DFT results

CCSD(T) with measured sublimation enthalpies gives the reaction 1/2 [RhCl(PF3)2]2(g) + 1/2 HCHO(g) → Rh(s) + 2 PF3(g) + 1/2 CO(g) + HCl(g) a ΔH_298K for the reaction of 0.92 eV.